Simulation summary

Calculations on one impact of a neutral 25 eV Ar atom on 1L-WS2 (incident along the normal, aimed at a point 0.1 Å from the highest W atom, on a line that passes 1.77 Å from S at the top and 1.80 Å from S at the top, slab at 0 K) with r²SCAN molecular dynamics (remark: one trajectory, not a mean) yield an E_kin of the remaining atoms at the final time step (703 fs) of 8.21 eV, a potential-energy increase ΔE_p in the final frame, at 703 fs of 7.27 eV and a heat carried away to the surrounding material via damping during the entire 703 fs simulation of 2.72 eV.